{"formula": "MgCdSe₂(11-20) surface", "sg": "P3m1, No. 156", "case": "6.5 Å film", "xc": "DFT-PBEsol", "electron affinity [eV]": 3.73}
{"formula": "9R Li", "sg": "R-3m", "case": "(11-20) surface, 4.6 Å film", "xc": "MEAM (force field)", "surface energy [J/m2]": 0.40}
{"formula": "Ta₂Se₃S₂", "sg": "C2/m, No. 12", "xc": "vdW-DF-cx", "theoretical band gap [eV]": 0.00}
{"formula": "Hf₂MoSiC₄", "sg": "P3m1, No. 156", "case": "Sb substitutional on Hf (site 1 of 2), 1 in 8", "xc": "PET-OMat-S (machine-learned potential)", "substitution energy [eV]": 3.81}